Simulation summary

reaction MoH2Cp2* → MoHCp2* + H* on Si-terminated tetragonal MoSi2(112) precovered with 15.7 Si per nm², periodic surface cell of 1.65 square nanometres; RPBE//rev-vdW-DF2 (remark: the surface itself rearranges; the layer rearranges into a lower form than its reference; an adsorbed state may be short-lived; the barrier may be far too high, as the path may not begin at the reactant's lowest pose; the search may have missed a lower arrangement of the layer; the layer is metastable); activation barrier from the adsorbed reactant: 1.38 eV
the reaction Ir(CH2CHCH2)2* → Ir(CH2CHCH2)* + CH2CHCH2* on Ir(111); rev-vdW-DF2 (remark: this method missed its lab check; the saddle is mainly another motion than the bond's breaking); activation barrier from the adsorbed reactant: 0.59 eV
reaction Ru(Cp)* → Ru(cyclo[CCHCHCHCH])* + H* on Ru(0001) precovered with 3.9 N per nm², periodic surface cell of 1.02 square nanometres; optB88-vdW//rev-vdW-DF2 (remark: the same calculation in rev-vdW-DF2 missed its lab check on clean surfaces' barriers; the layer rearranges into a higher form than its reference, and a lower one may exist; the search may have missed a lower arrangement of the layer); activation barrier from the adsorbed reactant: 1.28 eV; reverse activation barrier from the separately adsorbed products: 0.46 eV
reaction Ni(EtCp)2* → Ni(EtCp)* + (EtCp)* on Ni-terminated δ-Ni2Si(100) (axes b < a < c); rev-vdW-DF2 (remark: this method missed its lab check; the path may rise further; only an estimate, as no saddle converged); activation barrier from the adsorbed reactant: 0.74 eV; energy of the transition state relative to the gas-phase reactant: -1.36 eV
CH2CHNH2* → CHCHNH2* + H* on Al/Ni-terminated NiAl(110); rev-vdW-DF2 (remark: this method missed its lab check); activation barrier from the adsorbed reactant: 0.70 eV; energy of the transition state relative to the gas-phase reactant: -0.17 eV
Ta(NH)Br2* → Ta(NH)Br* + Br* on the N-terminated ε-TaN(10-11) surface; RPBE//rev-vdW-DF2 (remark: the saddle is mainly another motion than the bond's breaking); activation barrier from the adsorbed reactant: 0.61 eV
decomposition of surface-bound SiH2N(CH3)2 to surface-bound N(CH3)2 and SiH2 on silicon-terminated NbSi2(10-12); r2SCAN+rVV10//rev-vdW-DF2 (remark: the same calculation in rev-vdW-DF2 missed its lab check; the barrier may be too low, as DFT didn't follow the whole path); activation barrier from the adsorbed reactant: 0.49 eV
reaction N2* → 2 N* on Ru/Si-terminated CsCl-type RuSi(110); r2SCAN+rVV10//rev-vdW-DF2 (remark: the same calculation in rev-vdW-DF2 missed its lab check; a much lower path may exist); activation barrier from the adsorbed reactant: 2.68 eV; energy of the transition state relative to the gas-phase reactant: 2.09 eV